Simulation summary

r2SCAN+rVV10 run on (0001) face of beta-Si₃N₄ carrying 6.0 NH₂ and 6.0 NH groups per square nanometer, etch step (*N)2(*NH)SiCl + HCl(g) + H2O(g) → (*N)(*NH)SiCl2 + *NH + H2O(g) (HCl breaking the Si-N back bond (to *N), with H2O as the proton's relay), lateral cell size: 1.50 nm² (remark: not checked against measurements; a better way to the gas may need less) finished: desorption energy E_des of the volatile product = 0.52 eV